r²SCAN+rVV10 predicts that the band of the antisymmetric Rh-N stretch of NH2 bonded to two Rh (2 modes per cell) at the reacting site after the step N2H4 → NH2* + NH2* (N2H4 dissociates at its N-N bond) on bare Rh(111) surface (1.0 nm² per periodic cell) (remark: such values missed their lab check in r2SCAN+rVV10; the product may have lower forms) has a harmonic wavenumber of the band's lowest mode of 364 cm-1 and a harmonic wavenumber of the band's highest mode of 374 cm-1.
r²SCAN+rVV10 gives the band of the Ge-H stretch of GeH bonded to three Ge (4 modes per cell) at the reacting site after the step Ge-H* + MoO2Cl2 → Ge-MoO2Cl* + HCl on fully H-covered Ge(111) surface (one terminal H per first-layer Ge) (1.2 nm² per periodic cell) (remark: the product may have lower forms) a harmonic wavenumber of the band's lowest mode of 2059 cm-1 and a harmonic wavenumber of the band's highest mode of 2076 cm-1.
r²SCAN+rVV10 predicts that the band of the rock of CH3 bonded to Si (the highest in wavenumber of 3 such; 3 modes per cell) at the reacting site after the step SiMe3(NMe2) → SiMe3* + NMe2* on clean GaAs(110) (1.4 nm² per periodic cell) (remark: the product may have lower forms) has a harmonic wavenumber of the band's lowest mode of 837 cm-1, a harmonic wavenumber of the band's highest mode of 874 cm-1, a harmonic wavenumber (as seen by a field normal to the surface) of 841 cm-1 and a harmonic wavenumber (as seen by a field parallel to the surface) of 847 cm-1.
r²SCAN+rVV10 predicts that the band of the umbrella of CH3 bonded to C (mixed with the wag of CH2 bonded to C and N; 3 modes per cell) at the reacting site after the step O-SiMe3* + SiH2(NEt2)2 → O-SiH2(NEt2)* + SiMe3(NEt2) (earlier: SiMe3(NMe2) binds at O-H and loses NMe2 as HNMe2) on α-cristobalite SiO2(101) with a single-silanol density of 4.9 nm⁻² (1.6 nm² per periodic cell) (remark: such values missed their lab check in r2SCAN+rVV10; the product may have lower forms) has a harmonic wavenumber of the band's lowest mode of 1391 cm-1 and a harmonic wavenumber of the band's highest mode of 1403 cm-1.
r²SCAN+rVV10 predicts that the band of the scissor of BH2 bonded to B and N (2 modes per cell) at the reacting site after the step N-H* + B2H6 → N-B2H5* + H2 on β-Si3N4(0001) with 6.0 NH2/nm² and 6.0 NH/nm² (1.5 nm² per periodic cell) (remark: such values missed their lab check in r2SCAN+rVV10; the product may have lower forms) has a harmonic wavenumber of the band's lowest mode of 1188 cm-1, a harmonic wavenumber of the band's highest mode of 1199 cm-1, a harmonic wavenumber (as seen by a field normal to the surface) of 1199 cm-1 and a harmonic wavenumber (as seen by a field parallel to the surface) of 1188 cm-1.
r²SCAN+rVV10 predicts that the band of the antisymmetric deformation of CH3 bonded to Si and W (mixed with the umbrella of CH3 bonded to N; the higher in wavenumber of 2 such; 2 modes per cell) at the reacting site after the step SiMe3(NMe2) → SiMe3* + NMe2* on bare W(110) surface (1.1 nm² per periodic cell) (remark: such values missed their lab check in r2SCAN+rVV10; the product may have lower forms) has a harmonic wavenumber of the band's lowest mode of 1451 cm-1 and a harmonic wavenumber of the band's highest mode of 1458 cm-1.
r²SCAN+rVV10 gives the band of the symmetric C-H stretch of CH3 bonded to C (3 modes per cell) at the reacting site after the step N-H* + Hf(NEtMe)4 → N-Hf(NEtMe)3* + HNEtMe on silicon (100)-(2×1) surface with one NH2 group and one hydrogen atom per dimer and the groups lined up on one side of the row (1.2 nm² per periodic cell) (remark: the product may have lower forms) a harmonic wavenumber of the band's lowest mode of 2995 cm-1, a harmonic wavenumber of the band's highest mode of 3013 cm-1, a harmonic wavenumber (as seen by a field normal to the surface) of 3012 cm-1 and a harmonic wavenumber (as seen by a field parallel to the surface) of 3002 cm-1.
r²SCAN+rVV10 gives the band of the antisymmetric N-C stretch of CH3 bonded to N (mixed with the rock of CH3 bonded to N; 3 modes per cell) at the reacting site after the step C-H* + Hf(NMe2)4 → C-Hf(NMe2)3* + HNMe2 on diamond(111) with one C–H bond at each surface C atom (0.9 nm² per periodic cell) (remark: the product may have lower forms) a harmonic wavenumber of the band's lowest mode of 1154 cm-1 and a harmonic wavenumber of the band's highest mode of 1159 cm-1.
r²SCAN+rVV10 predicts that the band of the scissor of CH2 bonded to C and Ga (2 modes per cell) at the reacting site after the step O-H* + GaEt3 → O-GaEt2* + C2H6 on HfO2(-111) (monoclinic, hydroxylated, terminal OH 2.3/nm², bridging OH 2.3/nm²) (1.3 nm² per periodic cell) (remark: such values missed their lab check in r2SCAN+rVV10; the product may have lower forms) has a harmonic wavenumber of the band's lowest mode of 1436 cm-1 and a harmonic wavenumber of the band's highest mode of 1442 cm-1.
r²SCAN+rVV10 predicts that the band of the O-H stretch of OH bonded to Hf (3 modes per cell) at the reacting site before the step O-H* + O-Hf(OH)3* → (O)2Hf(OH)2* + H2O (earlier: HfCl4 binds at O-H and loses Cl as HCl, then H2O replaces the grafted group's Cl with OH, releasing HCl (three times)) on hydroxylated α-Al2O3(0001), with 15.3 bridging OH per nm² (1.4 nm² cell) (remark: such values missed their lab check in r2SCAN+rVV10) has a harmonic wavenumber of the band's lowest mode of 3843 cm-1, a harmonic wavenumber of the band's highest mode of 3866 cm-1, a harmonic wavenumber (as seen by a field normal to the surface) of 3858 cm-1 and a harmonic wavenumber (as seen by a field parallel to the surface) of 3849 cm-1.
r²SCAN+rVV10 predicts that the band of the umbrella of CH3 bonded to N (mixed with the antisymmetric deformation of CH3 bonded to N; 7 modes per cell) at the reacting site after the step Hf(NMe2)4 → Hf(NMe2)3* + NMe2* on bare Ir(111) surface (1.0 nm² per periodic cell) (remark: such values missed their lab check in r2SCAN+rVV10; the product may have lower forms) has a harmonic wavenumber of the band's lowest mode of 1399 cm-1 and a harmonic wavenumber of the band's highest mode of 1448 cm-1.
r²SCAN+rVV10 gives the band of the antisymmetric deformation of CH3 bonded to N (the higher in wavenumber of 2 such; 2 modes per cell) at the reacting site before the step NMe2* + H* → HNMe2 (earlier: HNMe2 dissociates at a bond to H) on bare Mo(110) surface (1.1 nm² per periodic cell) (remark: such values missed their lab check in r2SCAN+rVV10) a harmonic wavenumber of the band's lowest mode of 1464 cm-1 and a harmonic wavenumber of the band's highest mode of 1476 cm-1.